## clean (100) surface of TiN, tricarbonyl(trimethylenemethane)ruthenium adsorbed on a full inhibitor layer of CF3C2H4SH (bound by CF3C2H4SH → C3H4SF3* + ½ H2; 5.6 per nm²), 1.78 nm² supercell, gas pressure 10 Pa
transition-state theory on r2SCAN+rVV10 results
remark: not checked against measurements; with estimated vibrations
lg θ_eq for molecular adsorption at 250 °C, with no reactions considered: -11.6

## clean (0001) facet of Ru, tricarbonyl(trimethylenemethane)ruthenium adsorbed on a full inhibitor layer of butyltrihydroxysilane (bound by Si(nBu)(OH)3 → SiC4H11O3* + ½ H2; 5.1 per nm²), less one molecule per cell,, 1.57 nm² supercell, gas pressure 10 Pa
transition-state theory on r2SCAN+rVV10 results
remark: not checked against measurements; the reference layer relaxed to a lower form; with estimated vibrations
lg θ_eq for molecular adsorption at 250 °C, with no reactions considered: -9.1

## α-cristobalite SiO2(101) (Si-H coverage 4.9 nm⁻²), (cyclopentadienyl)tris(dimethylamido)hafnium adsorbed, 1.63 nm² supercell, gas pressure 10 Pa
transition-state theory on rev-vdW-DF2//r2SCAN+rVV10 results
remark: not checked against measurements
lg θ_eq for molecular adsorption at 250 °C, with no reactions considered: -10.5

## clean (110) facet of Cu, tetrakis(dimethylamido)hafnium adsorbed on a full inhibitor layer of aniline (bound by aniline → C6H6N* + ½ H2; 3.7 per nm²), 1.08 nm² supercell, gas pressure 10 Pa
transition-state theory on optB88-vdW//r2SCAN+rVV10 results
remark: not checked against measurements; with estimated vibrations
lg θ_eq for molecular adsorption at 250 °C, with no reactions considered: -6.3

## clean (110) facet of W, Mo(CO)6 adsorbed on a full inhibitor layer of (dimethylamino)dimethyl(octyl)silane (bound by SiMe2(nOct)(NMe2) → SiC11H26N* + CH3*; 1.3 per nm²), less one molecule per cell,, 1.48 nm² supercell, gas pressure 10 Pa
transition-state theory on rev-vdW-DF2//r2SCAN+rVV10 results
remark: not checked against measurements; with estimated vibrations
lg θ_eq for molecular adsorption at 250 °C, with no reactions considered: -10.5

## amorphous HfO2 with 6.7 OH per nm², tetraisopropoxohafnium adsorbed on a full inhibitor layer of bis(dimethylamino)dimethylsilane (bound by SiMe2(NMe2)2 + H* → SiC4H12N* + C2H7N; 1.7 per nm²), less one molecule per cell,, 1.19 nm² cell, gas at 10 Pa
transition-state theory on HSE06-D3(BJ)//r2SCAN+rVV10 results
remark: not checked against measurements; crowded by its periodic images; one patch of a glass that a learned potential made; with estimated vibrations
lg θ_eq for molecular adsorption at 250 °C, with no reactions considered: -1.0